DFT results

compound & symmetry & method & remark & result \\
\hline
hexagonal Co$_{3}$Ni & #194 & DFT (PBEsol) & - & calculated electronic band gap 0.00 eV \\
Pu4BiPb3 & Pm-3m & v2-sregTM & not the ground state & net spin moment 2.62 μB/atom \\
CoCu7 & P-6m2 & SevenNet-0 (machine-learned potential) & without LO-TO splitting & highest-frequency Γ mode without LO–TO splitting 246 cm⁻¹ \\
cubic YbPd$_{2}$ & #227 & PET-OMat-S (machine-learned potential) & - & volume per atom 18.5 Å³ per atom \\